{"compound": "TlAsSe3", "space_group": "P21, no. 4", "system": "(100) facet, film thickness 14.3 Å", "method": "HSE", "ionization energy [eV]": 5.03}
{"compound": "Zr2TiNbN4", "space_group": "P4mm", "system": "(110) surface, 11.1 Å film", "method": "r²SCAN+SOC", "remark": "doubtful: it includes the strain energy of another functional's geometry", "surface energy [J/m²]": 1.35}
{"compound": "Zr3Pd4P4", "space_group": "Immm, no. 71", "system": "neutral Pd on the Zr site (PdZr) (14-fold site), 33-atom host supercell", "method": "r²SCAN", "density of states within about 0.4 eV of the Fermi energy [states/eV per atom]": 0.371}
{"compound": "EuGe2-type BaSi2", "method": "LDA", "density of states within about 0.2 eV of the Fermi energy [states/eV per atom]": 0.327, "mean Fermi speed [10⁵ m/s]": 5.547}
{"compound": "D022 Pd3In", "method": "HSE", "density of states within about 0.4 eV of the Fermi energy [states/eV per atom]": 0.278}
{"compound": "kesterite Cu2ZnSnSe4", "system": "As on the Sn site (AsSn), 1/5 substitution", "method": "r²SCAN", "remark": "doubtful: the moment doesn't fit the electron count, so bands are partly filled on this k-mesh", "total magnetization of the cell [μ_B]": 0.853, "largest single-site spin moment (m_max) [μ_B]": 0.086}
{"compound": "NiBiF5", "space_group": "C2/c, no. 15", "system": "Pb on the Bi site (PbBi), 1/4 substitution", "method": "r²SCAN+rVV10", "remark": "not the ground state", "calculated width of the largest electronic gap close to E_F [eV]": 2.208, "calculated gap between the highest occupied and lowest unoccupied levels [eV]": 0.031}
{"compound": "In2Al", "space_group": "Fddd, no. 70", "system": "neutral vacant In site (VIn) (13-fold site), 36-atom host supercell", "method": "r²SCAN", "mean outward NN displacement Δr around the defect [Å]": -0.046, "maximum host-atom displacement [Å]": 0.202}
{"compound": "LiO", "space_group": "C2/m, no. 12", "system": "Mg on the Li site (MgLi), Mg doping level: 6.25%", "method": "HSE", "unit-cell edge length a [Å]": 5.652, "b-axis length [Å]": 3.485, "c-axis lattice parameter [Å]": 3.955, "average distance from the dopant site to its 5 nearest neighbors [Å]": 2.013, "atomic volume change ΔΩ/Ω_0 [%]": 3.212}
{"compound": "Cd3Zn3S2Se4", "space_group": "P3m1, no. 156", "system": "neutral vacant S site (VS) (next to 4 Cd), 48-atom host supercell", "method": "r²SCAN+D4", "calculated width of the largest electronic gap close to E_F [eV]": 1.218, "calculated gap between the highest occupied and lowest unoccupied levels [eV]": 1.218}
{"compound": "HfFe4Pt", "space_group": "F-43m, no. 216", "system": "neutral vacant Pt site (VPt), 24-atom host supercell, chemical potentials taken from the elemental phases", "method": "MS-B86bl", "remark": "doubtful: it includes the strain energy of another functional's geometry", "formation energy [eV]": 4.27}
{"compound": "ordered Cd0.75Hg0.25Se0.75Te0.25", "space_group": "P3m1, no. 156", "system": "neutral Se on the Te site (SeTe), 32-atom host supercell", "method": "B3LYP", "calculated width of the largest electronic gap close to E_F [eV]": 0.797, "calculated gap between the highest occupied and lowest unoccupied levels [eV]": 0.797}
{"compound": "HfCoGe", "space_group": "P-62m, no. 189", "method": "GGA-PBEsol", "magnetic moment [Bohr magnetons per atom]": 0.07}
{"compound": "HfPd2Si2", "space_group": "I4/mmm, no. 139", "system": "(100) facet, film thickness 3.9 Å", "method": "r²SCAN", "WF [eV]": 4.50}
{"compound": "Pt7Au2", "space_group": "P-31m, no. 162", "method": "HSE", "density of states within about 0.2 eV of the Fermi energy [states/eV per atom]": 0.852}
{"compound": "Y4ZnGa3", "space_group": "Imm2", "system": "(010) surface, 6.4 Å film", "method": "MACE-MPA-0 (machine-learned potential)", "surface energy [J/m²]": 1.17}
{"compound": "LaSb", "system": "(110)-cut slab, approx. thickness 15 Å, Lu instead of the outermost La", "method": "r²SCAN", "density of states within about 0.2 eV of the Fermi energy [states/eV per atom]": 0.471}
{"compound": "MgPb2SSe2", "space_group": "P3m1, no. 156", "system": "(11-20) facet, film thickness 6.1 Å", "method": "r²SCAN+rVV10+SOC", "remark": "doubtful: it includes the strain energy of another functional's geometry", "surface energy [J/m²]": 0.62}
{"compound": "PdNi4", "space_group": "I4/m, no. 87", "method": "HSE", "density of states within about 0.2 eV of the Fermi energy [states/eV per atom]": 0.392, "spin polarisation near the Fermi level [%]": -43.16, "largest single-site spin moment (m_max) [μ_B]": 0.953}
{"compound": "Sr3Ga3Ge2TaO14", "space_group": "P321", "system": "Fe substituting for Ge, 1 in 4", "method": "AM05", "remark": "doubtful: it includes the strain energy of another functional's geometry", "substitutional energy [eV]": 2.16}
{"compound": "CdZn2S2Te", "space_group": "Imm2, no. 44", "method": "LDA", "calculated width of the largest electronic gap close to E_F [eV]": 0.382, "calculated gap between the highest occupied and lowest unoccupied levels [eV]": 0.382}
{"compound": "YAgTe2O8", "space_group": "I-4, no. 82", "system": "Nb on the Te site (NbTe) (site 1 of 2), 1/8 substitution", "method": "DD-r²SCANH", "total magnetization of the cell [μ_B]": 1}
{"compound": "ordered Hg0.6Zn0.4Se0.4Te0.6", "space_group": "Cm, no. 8", "system": "(010) facet, film thickness 8.7 Å", "method": "r²SCAN", "surface energy [J/m²]": 0.17}
{"compound": "Pd2AuSi4", "space_group": "R-3m, no. 166", "system": "neutral Si on the Au site (SiAu), 28-atom host supercell, chemical potentials taken from the elemental phases", "method": "SevenNet-l3i5 (machine-learned potential)", "formation energy [eV]": 0.60}